First-principles data

Q: What does r²SCAN give for θ-CuAl2 (112)[1-10] STGB containing Zn substituted for Cu (1.21 solutes per nm² of boundary) (remark: not checked against measurements; may include another fault beside the boundary; a lower structure may exist)?
A: The energy of segregation from the same kind of site in bulk CuAl2 to the most stable site (negative if bound) is -0.15 eV.